Calculated properties

LDA gives tetragonal InGaAl2Sb4 (space group P-4m2) (at 2 GPa) a calculated band gap of 0.47 eV.